## bond-breaking step HCHO* → CH<sub>2</sub>* + O* on chlorine-precovered molybdenum (110), 8.9 Cl nm⁻², lateral cell area: 1.12 nm²
harmonic transition-state theory on RPBE//rev-vdW-DF2 results
remark: the layer rearranges into a higher form than its reference, and a lower one may exist
log10 of the site-normalized backward rate constant in s⁻¹ at unit coverages, 300 °C: -3.0